First-principles data

compound	system	theory	remark	quadrupole coupling C_Q of ⁷¹Ga [MHz]
a-InGaZnO4 (cooling rate 270 K/ps)	Ga atom (bonded to 4 O; 2.54 Å from the defect) at interstitial H (charge -1; as H on metal; nearest metals Ga at 1.7 Å, In at 2.3 Å, Ga at 2.5 Å, Ga at 2.6 Å and Zn at 3.1 Å)	LAK on r2SCAN geometries	such values missed their lab check; a learned potential made the glass; usually not the lowest form at this charge	-11.6